Simulation summary

Pt4SSe7 in Pm, Fe substituting for Pt (site 3 of 3), 1 in 8 / PBEsol / near-Fermi-level density of states (DOS, window half-width ≈ 0.4 eV) 0.365 states/eV per atom
Mg2CdZnO4 in P4mm / PBE0@PBE / calculated energy gap 2.76 eV
tetragonal MgCuO2 in I41/amd, #141 / SevenNet-0 (machine-learned potential) / formation energy from the elements -1.60 eV/atom
thortveitite-type indium germanate in C2/m, #12, (110) surface, film thickness 5.3 Å / optB88-vdW / ionisation energy 7.74 eV
Ta2NbC3 in P-3m1 / LDA / a-axis lattice constant 3.118 Å / lattice parameter c 7.644 Å
L12 Fe3Pt in Pm-3m / PET-OMat-S (machine-learned potential) / formation energy from the elements -0.08 eV/atom
CdZn3Te4 in P3m1, neutral Cd interstitial, 32-atom cell, from the pure elements / PBEsol / defect formation enthalpy ΔHf 1.78 eV
YAlN2 in R3m, (11-20) surface, 5.1 Å film / PBEsol (remark: doubtful: it includes the strain energy of another functional's geometry) / surface energy 1.19 J/m²
monoclinic ordered Hf0.75Zr0.25Se2 in P2/m, #10, Sb(Se) (site 3 of 4), 1 of 16 replaced / PBE+D3(BJ) / a-axis lattice constant 6.450 Å / length of lattice vector b 3.705 Å / lattice parameter c 12.20 Å / ⟨dNN⟩ (dopant site, 3-fold coordination) 2.913 Å / ΔV_atom/V_atom -0.068 %
triclinic ordered AlAs0.5Sb0.5 in P1, #1, S(As) (site 3 of 3), 1 of 6 replaced / PET-OMat-S (machine-learned potential) / substitution energy E_sub 0.05 eV
orthorhombic SrCl2 (strontium chloride) in Pnnm, #58, (100) surface, film thickness 9.9 Å / r²SCAN+D3(BJ)-ATM / surface energy 0.36 J/m²
Pt2Mo-type VNi2 in Immm, (010) surface, 7.0 Å film / PW91 / E_vac − EF 4.20 eV
rock-salt lithium chloride, (110) surface, film thickness 5.4 Å / r2SCAN / ionisation energy 6.66 eV
PtTe in R-3m, (11-20) surface, 7.9 Å film / MACE-MPA-0 (machine-learned potential) / surface energy 0.77 J/m²
hexagonal iron monotelluride in P63/mmc, #194, (10-10) surface, film thickness 3.6 Å / LDA / magnetization M 1.21 Bohr magnetons per atom
bcc iron, (001) surface, film thickness 8.5 Å / PBE / surface energy 2.58 J/m²; vs experiment: Fe (bcc, Im-3m): mean surface energy = 2.1 J/m²
rhombohedral Zr3C2 in R-3c, #167, N(C), 25% N doping / r²SCAN+rVV10 / near-Fermi-level density of states (DOS, window half-width ≈ 0.4 eV) 0.593 states/eV per atom
orthorhombic TiO2 (titania) in Pnma, #62, F(O) (3-fold site), 6.25% F doping / PBEsol / a-axis lattice constant 5.970 Å / length of lattice vector b 3.806 Å / lattice parameter c 8.855 Å / ⟨dNN⟩ (dopant site, 3-fold coordination) 2.069 Å / ΔV_atom/V_atom 2.003 %
monoclinic Pt3Pd2Ni3Si4 in Pm, #6 / PBE / near-Fermi-level density of states (DOS, window half-width ≈ 0.4 eV) 0.221 states/eV per atom
hexagonal Mo3InSe3 in P63/m, #176, (0001) surface, film thickness 9.0 Å / PBEsol / average nearest-neighbor distance 2.626 Å / slab thickness d between the centres of the outermost atoms 6.872 Å / separation of the closest pair of atoms 2.514 Å
antiperovskite Ca3SnO in Pm-3m / LDA (remark: doubtful) / shear modulus (VRH average) 53.85 GPa / E_VRH 127.0 GPa / C11 129.3 GPa / C12 34.44 GPa / C44 58.62 GPa / isotropic Poisson ratio (VRH) 0.179
trigonal SnGeSi in P3m1, #156, Ga(Sn) (next to 3 Ge and 1 Si), 12.5% Ga doping / r2SCAN / a-axis lattice constant 4.127 Å / lattice parameter c 10.24 Å / ⟨dNN⟩ (dopant site, 4-fold coordination) 2.436 Å / ΔV_atom/V_atom -2.184 %
orthorhombic Zn4SSeTe2 in Amm2, #38, Cu(Zn) (next to 2 Se and 2 Te), 6.25% Cu doping / WC / calculated widest band gap in the vicinity of the Fermi level 0.494 eV / calculated HOMO-LUMO gap 0.000 eV
trigonal ordered HfSe0.75Te1.25 in P3m1, #156 / PBE+D3(BJ) / near-Fermi-level density of states (DOS, window half-width ≈ 0.4 eV) 0.250 states/eV per atom